Calculated properties

crystal & space group & system & method & remark & result \\
\hline
diamond cubic Si & Fd-3m & interstitial Ru, charge 0, spin 1, about Td symmetry, nucleus: Si with 4 Si at 2.33 to 2.39 Å and 1 Ru at 2.44 Å, 2.44 Å from the atom with the most spin, mean of 4 alike & DD-PBE0 on HSE06 geometries & - & atomic spin population (Voronoi partitioning) 0.121 electrons \\
hydroxylated α-cristobalite SiO2(101) (single silanols, 4.9 OH/nm²) & - & O atom (in Cl3HHfLaO2; bonded to H and La; accepting an H bond from O) of the adsorbed product of the step La-O-H* + HfCl4 → La-O-HfCl3* + HCl (earlier: LaCp3 binds at O-H and loses Cp as CpH, then H2O replaces the grafted group's Cp with OH, releasing CpH (twice)), coverage 0.61 per nm² & PBEsol ΔSCF on r2SCAN+rVV10 geometries & not checked against measurements; the product may have lower forms & E_B(O 1s) − E_B(O 1s of O bonded to 2 H in gas-phase H2O) -3.42 eV \\
gas-phase dissociative electron attachment e⁻ + Ti(NEt2) → Ti⁻ + NEt2 & - & - & PBE0-D3(BJ)//ωB97X-D3(BJ) & not checked against measurements; a ground state's spin is unsure & minimum energy thermochemically required for the reaction at 0 K 2.70 eV \\
amorphous InGaZnO4 (cooled at 270 K/ps) & - & O atom (bonded to 2 In and 2 Ga; 3.14 Å from the defect) at interstitial H (charge -1; as a hydroxyl; nearest metals In at 2.6 Å, In at 2.7 Å, Ga at 2.8 Å, In at 2.8 Å and In at 3.0 Å) & HSE06 on r2SCAN geometries & such values missed their lab check; a learned potential made the glass; metals trap two of the electrons, and in HSE06 such forms are almost never as stable as charge +1; includes a lasting rearrangement of the glass & C_Q (e²qQ/h) of ¹⁷O 2.12 MHz \\
wurtzite-type AlN with scandium substituted on 41.7% of the cation sites & - & (0001) film at -1% biaxial strain, one quasi-random Al28Sc20N48 cell, lowest unconstrained path found for polarization reversal in 48 formula units & r2SCAN+rVV10 & not checked against measurements & energy barrier to polarisation reversal, ΔE_b 61.8 meV per formula unit \\
the reaction Ru(dmbd)(CO)* → Ru(CO)* + dmbd* on Ru(10-15) & - & dmbd: 2,3-dimethylbutadiene & RPBE//rev-vdW-DF2 & this method puts whole depositions too far uphill & reaction energy with each species adsorbed separately -0.50 eV \\
the reaction CH2C(O)CHCO* + O* → CHC(O)CHCO* + OH* on Co(0001) & - & - & optB88-vdW//rev-vdW-DF2 & the same calculation in rev-vdW-DF2 missed its lab check & E_TS − E_IS, with the reactants adsorbed separately as the initial state 1.50 eV \\
uncovered (111) face of rhodium & - & surface Rh atom (bonded to 9 Rh, and to O of the adsorbate; 0.1 Å above the adsorbate-free surface's top heavy atom) beside intact adsorbed EtCOOH, coverage 1.01 per nm² & PBEsol ΔSCF on r2SCAN+rVV10 geometries & its lab check passed, but had no case like this & Rh 3d5/2 binding energy (referenced to the Fermi level, calibrated to one measured line) 307.09 eV; rhodium 3d5/2 core-electron binding energy shift (ΔCEBE) from the same level in the substrate -0.13 eV \\
decomposition of surface-bound Si2 to 2 surface-bound silicon atoms on the Mo(321) facet & - & - & RPBE//rev-vdW-DF2 & an adsorbate's atoms are at most weakly bonded to each other & activation energy from the adsorbed reactant 0.36 eV \\
substrate-free HfO2 film 10 cation layers thick, cut parallel to the (-101) plane of the monoclinic P21/c crystal & - & bare & r2SCAN+rVV10 & not checked against measurements & in-plane surface stress τ in the direction of the 5.18 Å cell vector (positive in tension) -2.19 N/m; transverse surface stress (90° to the 5.18 Å cell axis, tensile > 0) 5.50 N/m; surface shear stress magnitude along the 5.18 Å cell vector 0.01 N/m \\
zinc-blende Al0.67Sc0.33N doped with 18.8% Be on the cation sublattice and compensated by 6.25% vacancies on the N sublattice & - & stress-free, one quasi-random Al23Sc16Be9N45 cell & r2SCAN+rVV10 & not checked against measurements & cell length a 4.485 angstrom \\
an isolated pair of neutral S and As atoms & - & lowest electronic state found & scalar-relativistic r2SCAN & - & highest occupied molecular orbital (HOMO) energy at r = 1.8 Å -4.28 eV; highest occupied molecular orbital (HOMO) energy at r = 2 Å -4.81 eV \\
substrate-free ZrO2 film 6 cation layers thick, cut parallel to the (010) plane of the monoclinic P21/c crystal & - & with 1 HF taken up on each face per 27 Å² cell & HSE06 on r2SCAN+rVV10 geometries & not checked against measurements; sensitive to the arrangement of H; the k-mesh can miss a band edge & electron affinity measured from the bulk E_C to the mean of the two surface vacuum levels 3.37 eV \\
surface-bound Ir(c-C(CH2)CHCHCHCH) on Ir (211) & - & - & r2SCAN+rVV10//rev-vdW-DF2 & the same calculation in rev-vdW-DF2 missed its lab check & E_f [reference phases: Ir(s), CH4(g), H2(g)] 4.31 eV \\
disordered RuO2 layer on Ru(0001), with 3.8 OH per nm² (a model of ruthenium's native oxide) versus amorphous SiO2 with 4.1 OH per nm² & - & initial uptake of HfCl4 after the inhibitor bis(dimethylamino)dimethylsilane (100 Pa; a full layer wherever it stays), precursor at 10 Pa & transition-state theory on optB88-vdW//r2SCAN+rVV10 (no better than guessing on published processes) & r2SCAN+rVV10 missed its lab check on sticking probabilities; first steps on ideal surfaces, not a film's selectivity; one patch of a glass that a learned potential made; the slab has a lower form; this approach missed its lab check on selectivity; uptake on SiO2 is rough; uptake on oxidised Ru is rough & log₁₀ of the uptake selectivity ratio, oxidized Ru over SiO2, at 150 °C -0.5 \\
alumina & R-3c & corundum-type structure, in tension along [10-11], other stresses relaxed & DFT (r2SCAN) & - & Cauchy stress at 13.9% tensile strain 31.8 GPa; Cauchy stress at 15% tensile strain 31.5 GPa; Cauchy stress at 16.2% tensile strain 31.0 GPa; Cauchy stress at 17.5% tensile strain 29.7 GPa \\
reaction Zr(MeCp)* → Zr(cyclo[C(CH2)CHCHCHCH])* + H* on Si-terminated ZrSi2(021) (axes c < a < b) & - & - & RPBE//rev-vdW-DF2 & this method puts whole depositions too far uphill & reaction energy with each species adsorbed separately 0.04 eV \\
gas-phase oxidative addition Ir(C2H4)(acac) + H2O → IrH(C2H4)(acac)(OH) & - & acac: acetylacetonate & PBE0-D3(BJ)//ωB97X-D3(BJ) & the same calculation in ωB97M-V missed its lab check on activation energies & enthalpy of the singlet transition state relative to the separated reactants at 298 K -50.7 kJ/mol \\
clean Si0.25Ge0.75(001)-2×1 & - & reaction PH3(g) → PH2* + H* (dissociative adsorption) at the two atoms of one dimer (bare Si and bare Si), 2.51 nm² cell & r2SCAN+rVV10 & one random arrangement of the alloy & change in activation energy on including ZPE, with the adsorbed state as the initial state -0.09 eV; ZPE correction to the transition state energy, referenced to the separated reactants 0.00 eV; ZPE correction to the adsorption energy of the unreacted adsorbed state 0.09 eV; ZPE contribution to the overall reaction energy, from the separated reactants to the product 0.06 eV \\
aluminum nitride & - & Al-site B (BAl), net spin 1 μB at charge +1 and 0 μB at charge 0 & hybrid DFT (HSE06) & - & generalized coordinate change ΔQ, charge states +1/0 3.09 amu^½ Å; peak atomic displacement for the +1/0 charge-state pair 0.51 angstrom \\
gas-phase fragmentation of MnBr(CO)⁺ to Br⁺ and neutral Mn(CO) & - & - & ωB97M-V//ωB97X-D3(BJ) & not checked against measurements; a ligand is only loosely held, with no true bond & 0 K dissociation energy 7.88 eV \\
clean NiSi(010) (Pnma setting, b the shortest axis) & - & S atom (bonded to C, and to Si and Ni of the surface) of intact adsorbed COS, coverage 0.89 per nm² & r2SCAN ΔSCF on r2SCAN+rVV10 geometries & its lab check passed, but had no case like this; the thin slab distorts; the surface is metastable, as it has a lower form & S 2p3/2 binding energy (referenced to the Fermi level, calibrated to one measured line) 162.34 eV \\
Fe replacing Ti at the 180° (100) DW in tetragonal-phase PbTiO3 & - & with a and b clamped to SrTiO3, charge -1, defect at (0.5, 0.5, 0.5) of the non-polar parent's cell, one defect per 65 Å² of wall, wall moving held flat & HSE06 on r2SCAN+rVV10 geometries & not checked against measurements; may not be converged with the cell's length & pristine-wall migration barrier for the same area of wall 0.402 eV \\
Y-doped tetragonal (P42/nmc) HfO2 with Y on 6.25% of cation sites and compensating vacancies on 1.56% of O sites & - & clamped to the polar phase's (001) plane at +3% biaxial strain, in its own lowest orientation, one quasi-random Hf30Y2O63 cell & DFT-PBEsol & not checked against measurements; the tetragonal cell is distorted, and is tetragonal only on average & orientationally averaged ε_∞ 4.87 \\